crystal	case	functional	remark	result
tetragonal (P42/nmc) HfO2 with La on 6.25% of the cation sites and compensating vacancies on 1.56% of the O sites	clamped to the polar phase's (111) plane at +1% biaxial strain, in its own lowest orientation, one quasi-random Hf30La2O63 cell	r²SCAN+rVV10	the tetragonal cell is distorted, and is tetragonal only on average	average Bader charge per La atom 2.16 e; average Bader charge per Hf atom 2.73 e; average Bader charge per O atom -1.37 e
monoclinic (P21/c) Hf0.5Zr0.5O2 with La on 6.25% of the cation sites and compensating vacancies on 1.56% of the O sites	clamped to the polar phase's (111) plane at +2% biaxial strain, in its own lowest orientation, one quasi-random Hf15Zr15La2O63 cell	r²SCAN+rVV10	-	average Bader charge per La atom 2.13 e; average Bader charge per Hf atom 2.71 e; average Bader charge per Zr atom 2.67 e; average Bader charge per O atom -1.35 e